According to r2SCAN+rVV10, 2L α-In2Se3 (AcBbA/BcCaB, tetrahedral sides inward) (0.5 GPa out-of-plane compression, bottom-to-top site notation, anions capitalized) (remark: not checked against measurements; a layer's own planes slip at some shifts, so it may keep its form only by symmetry) has an interlayer spacing between the facing atomic planes of 3.035 Å, an electrostatic potential step (vacuum above minus below) of -1.2 mV, an interlayer shear mode of rigid layers of 13.4 cm-1, an interlayer breathing mode of rigid layers of 24.0 cm-1, a mean electrostatic potential at the upper layer's atoms minus the lower's of -2.5 mV and an electron transfer from the lower layer to the upper of 0.44 ×10¹² cm⁻².